We ran rVV10 on InB5N3P3 (Amm2) and found that its N(E) within ~0.4 eV of EF is 0.312 states/eV per atom.